Simulation summary

Crystal; Case; Method; Remark; C_Q (e²qQ/h) of ¹⁷O [MHz]
amorphous InGaZnO4 (cooled at 270 K/ps); "O atom (bonded to 1 In, 2 Ga and 1 Zn; 3.81 Å from the defect) at an O vacancy (charge +2; the missing O was bonded to 1 In and 2 Ga; nearest metals Ga at 2.1 Å, In at 2.2 Å, Ga at 2.4 Å, Zn at 3.0 Å and Ga at 3.0 Å)"; LAK on r²SCAN geometries; "such values missed their lab check; a learned potential made the glass; includes a lasting rearrangement of the glass"; -1.82